Computed values

compound & space group & case & method & average coefficient of linear thermal expansion between 300 K and 1600 K from MD simulations using a universal machine-learning potential [ppm/°C] \\
\hline
La2CeYTi2O10 & Pm & temperature: 1600 & PET-OMat, by classical dynamics & 12.2 \\
Sc6(CN2)3N4 & C2/m & temperature: 1600 & PET-MAD, by classical dynamics & 11.1 \\